LAK on r2SCAN geometries run on amorphous InGaZnO4 (a-InGaZnO4), In atom (bonded to 6 O; 3.17 Å from the defect) at interstitial H (charge -1; as H on metal; nearest metals Zn at 1.8 Å, In at 1.8 Å, In at 2.6 Å, In at 3.2 Å and Ga at 3.3 Å) (remark: such values missed their lab check, which had only other elements; a learned potential made the glass; usually not the lowest form at this charge; includes a lasting rearrangement of the glass) finished: quadrupole coupling C_Q of ¹¹⁵In = 150 MHz